First-principles data

With DFT (PBEsol), we obtain for C1 N2 Ta2 W1 [P3m1] a formation energy of -0.9 eV per atom.
With PET-OMAD-S (machine-learned potential), we obtain for Al1 As2 In3 P2 [Pm] a formation energy of -0.3 eV per atom.
Calculations on Ba2 Hf1 Te4 [I4/mmm] with PW91 (remark: doubtful: it includes the strain energy of another functional's geometry) yield a formation energy of -1.3 eV per atom.
Calculations on Hf1 N2 Ru1 [P3̄m1] with SevenNet-0 (machine-learned potential) yield a formation energy of -0.5 eV per atom.